First-principles data

- MnNiO$_{2}$ (manganese nickel oxide) [#65], at 12 GPa: SevenNet-0 (machine-learned potential) lowest Γ-point phonon frequency excluding acoustic modes (imaginary reported as negative) -114.6 cm^-1
- CdPbAs$_{2}$ (cadmium lead arsenide) [#122]: DFT (r2SCAN) (remark: metallic, and in good metals electrons carry most of the heat; the lattice part leaves out scattering by electrons, so may be too high) lowest Γ-point phonon frequency excluding acoustic modes (imaginary reported as negative) 37.68 cm^-1, average lattice thermal conductivity at 300 K 8.620 W/m-K, phonon thermal conductivity perpendicular to the c-axis at 300 K 8.339 W/m-K, κ$_{L}$ along the c axis at 300 K 9.182 W/m-K, direction-averaged lattice contribution to the thermal conductivity at 300 K with every element isotopically pure 8.730 W/m-K
- In4GeS3 [I4/mmm], +1% uniaxial strain along [100]: DFT (PBEsol) lowest Γ-point phonon frequency excluding acoustic modes (imaginary reported as negative) 44.66 cm^-1
- Ti$_{3}$RePd$_{2}$ intermetallic [#123], on the lattice of Ti3ReNi2: PET-OMat-S (machine-learned potential) lowest Γ-point phonon frequency excluding acoustic modes (imaginary reported as negative) 108.8 cm^-1